compound & symmetry & case & method & theoretical band gap [eV] \\
\hline
Se₈SnTi₂Zr & P2/m & two-dimensional (2D) nanosheet, layer count 1 & HSE06+D3(BJ) & 0.47 \\
Fe₇Ir & I4/mmm & - & HSE06 hybrid DFT & 0.00 \\
Bi₂Hf₃P₂Ti & P3m1 & - & DFT (PBEsol) & 0.00 \\
YZn2Ga2 & P4/nmm & (100) surface, 6.1 Å film & HSE12s & 0.00 \\